DFT results

Compound & Symmetry & Case & Theory & Remark & Result \\
\hline
[Co(C$_{5}$H$_{8}$NO$_{2}$)(H$_{2}$O)$_{4}$]⁺(aq) & - & octahedral, quartet, ligand bound by 1 amine N and 1 carboxyl O; ligand, in any protonation state: L-prolinate & ωB97M-V/SMD//B3LYP-D4 with no outer waters & - & Co–O(carboxyl) Wiberg bond index 0.20; Wiberg bond order between cobalt and the ligand's amine nitrogen 0.21; smallest WBI between Co and a coordinated water molecule 0.14; largest Co–water Wiberg bond order 0.15 \\
reaction TiBr$_{2}$(a) → TiBr(a) + Br(a) on Al-terminated γ-TiAl(110) & - & - & optB88-vdW//rev-vdW-DF2 & the same calculation in rev-vdW-DF2 missed its lab check & activation energy (E$_{a}$) relative to the adsorbed reactant state 0.80 eV \\
SiO$_{2}$(101) (α-cristobalite, 4.9 F/nm²) & - & etch step (*O)2SiF2 + CH3F(g) → (*O)SiF3 + *OCH3 (CH3F breaking the Si-O back bond; once the site has reacted with 1 HF), lateral cell size: 1.63 nm² & transition-state theory on HSE06-D3(BJ)//r2SCAN+rVV10 & r2SCAN+rVV10 missed its lab check on barriers & log10 of the reaction rate per free site in s⁻¹ from the gas phase at 1 Torr and 25 °C -42.4; log10 of the reaction rate per free site in s⁻¹ from the gas phase at 1 Torr and 250 °C -23.4; log10 of the reaction rate per free site in s⁻¹ from the gas phase at 1 Torr and 600 °C -13.1; common logarithm of the rate coefficient in s⁻¹ for crossing the barrier from the adsorbed state at 25 °C -36.1; common logarithm of the rate coefficient in s⁻¹ for crossing the barrier from the adsorbed state at 250 °C -16.0 \\
Si & Fd$\bar{3}$m & interstitial Co at the Frank partial of interstitial type, Burgers vector 1/3⟨111⟩, line along ⟨110⟩, fault plane (111), core structure: 5/7 ring, with every atom fourfold, one defect per 15.4 Å of line & HSE06 on r2SCAN geometries & the same calculation in r2SCAN missed its lab check & binding energy to the dislocation (positive = attractive) for a mid-gap Fermi level, charge state 0 at the core and +1 in the bulk 0.26 eV; defect–dislocation binding energy for q = 0, positive for attraction 0.81 eV \\
monoclinic Ga$_{2}$O$_{3}$ & - & Be$_{Ga}$-S$_{O}$ complex, net charge +3, Ga and O sites with coordination numbers 6 and 4 respectively, near-Cs geometry of C1 symmetry & HSE06 at r2SCAN's lattice & the structure may be metastable in r2SCAN & interatomic distance d_S–O from the defect S, averaged over 2 adjacent O atoms 1.566 Å; defect bond length d_Be-O (shortest) 1.584 Å \\
gas-phase reaction ZnMe(GeH3) → ZnMe + GeH3 & - & - & a collision-limit estimate on ωB97M-V//PBE0-D3(BJ) & not checked against measurements & log₁₀ of the upper-bound high-pressure-limit rate coefficient in s⁻¹ at 200 °C -13.4; log₁₀ of the upper-bound high-pressure-limit rate coefficient in s⁻¹ at 300 °C -8.0; log₁₀ of the upper-bound high-pressure-limit rate coefficient in s⁻¹ at 400 °C -4.2 \\
reaction Ru(cymene)(chd)* + O* → Ru(chd)* + cyclo[C(CH(CH3)2)CHCHC(CH3)(O)CHCH]* on Ru(10-15) & - & chd: 1,3-cyclohexadiene, cymene: p-cymene & harmonic transition-state theory on RPBE//rev-vdW-DF2 & the barrier may be far too high, as the path may not begin at the reactant's lowest pose & common logarithm of the rate constant of the forward reaction in s⁻¹ per site, at 200 °C and unit coverages -20.8; common logarithm of the rate constant of the forward reaction in s⁻¹ per site, at 300 °C and unit coverages -14.9; common logarithm of the rate constant of the forward reaction in s⁻¹ per site, at 400 °C and unit coverages -10.8; log10 k$_{b}$ (s⁻¹ per site, unit coverages) at 300 °C -8.2 \\
surface reaction SiHCl$_{2}$* → SiCl$_{2}$* + H* on the Ni-terminated δ-Ni$_{2}$Si(100) surface (axes b < a < c) & - & - & optB88-vdW//rev-vdW-DF2 & not checked against measurements & ΔE$_{r}$ (each adsorbed species calculated separately) 0.22 eV \\
TiO$_{2}$ in its rutile form & - & (101)-oriented film under +0.5% biaxial strain, space group P21/c & LDA & not checked against measurements & strain energy relative to the unstrained cell 2.0 meV per formula unit; average biaxial stress (+ tensile, − compressive) 2.0 GPa \\
isolated neutral P–Cs atom pair & - & lowest electronic state found, relative to the separated-atom limit & scalar-relativistic ωB97M-V & not checked against measurements & potential energy of interaction with the atoms 0.25 Å apart 8605.2 eV; potential energy of interaction with the atoms 0.3 Å apart 5736.2 eV; potential energy of interaction with the atoms 0.35 Å apart 3902.1 eV; potential energy of interaction with the atoms 0.4 Å apart 2734.4 eV; potential energy of interaction with the atoms 0.45 Å apart 1986.4 eV; potential energy of interaction with the atoms 0.5 Å apart 1491.4 eV \\
oxygen vacancy point defect in non-crystalline InGaZnO$_{4}$ & - & O site surrounded by 1 × In, 1 × Ga and 2 × Zn, average of 5 such sites & HSE06 & a learned potential made the glass; not checked against measurements; the RPA puts such levels lower in energy; some of its traps are shallow in r2SCAN, and may ionise in a larger cell & +2/0 transition level below the conduction band, with both charges kept at one site -0.30 eV \\
gas-phase dissociative electron attachment e⁻ + SiMeBr → SiMe + Br⁻ & - & - & r2SCAN-D4//ωB97X-D3(BJ) & not checked against measurements & thermodynamic threshold (T = 0 K) 0.54 eV \\
the aqueous cleavage of the In-N bond of InCl2(H2O)-NH2 (a cluster model of InN) by HF & - & 3 further explicit waters, etchant at 1 mol/L, a path on which the metal first binds the new group & ωB97M-V/SMD//B3LYP-D4 & this method missed its lab check; includes the metal's uptake of water; the metal may hold too few waters & relative Gibbs energy of the pre-reactive complex (25 °C, separated reactants as zero) -34.0 kJ mol⁻¹; G(TS1) − G(separated reactants) for In–F formation at 25 °C 2.4 kJ mol⁻¹; Gibbs free energy of the intermediate (bond intact, new non-water ligand on the metal) relative to the separated reactants at 25 °C -41.2 kJ mol⁻¹; ΔG‡(TS2) with respect to the separated reactants for In–N bond scission at 25 °C 19.5 kJ mol⁻¹; product-complex free energy at 25 °C, referenced to the free reactants -11.4 kJ mol⁻¹ \\
Ge & - & H$_{i}$ defect & r2SCAN with HSE06 band edges & an unsure finite-size correction; spin-orbit coupling matters here, and is left out; this method missed its lab check & ε(+1/-1) − E$_{v}$ 0.42 eV; E$_{c}$ − ε(+1/-1) 0.34 eV \\
baddeleyite-type HfO$_{2}$ & - & N$_{O}$-Sr$_{Hf}$ complex, C1-symmetric defect at the 3-fold O site, q = +3 & RPBE at r2SCAN's lattice & - & interatomic distance d_N–O from the defect N, averaged over 2 adjacent O atoms 1.283 Å \\
4H-SiC & - & B$_{i}$ defect, 4H phase, 1 × 10^20 cm^-3 of defects with charge +1, ignoring phonon scattering by free carriers & r2SCAN + T-matrix and Boltzmann transport & this method missed its lab check on dopants that give free carriers; the defect's scattering is probably a little low & average phonon-defect scattering rate at 2 THz due to force-constant changes only 0.053 ns⁻¹; average phonon-defect scattering rate at 3 THz due to force-constant changes only 0.35 ns⁻¹; average phonon-defect scattering rate at 4 THz due to force-constant changes only 1.6 ns⁻¹; average phonon-defect scattering rate at 6 THz due to force-constant changes only 49 ns⁻¹; average phonon-defect scattering rate at 8 THz due to force-constant changes only 96 ns⁻¹; average phonon-defect scattering rate at 12 THz due to force-constant changes only 84 ns⁻¹ \\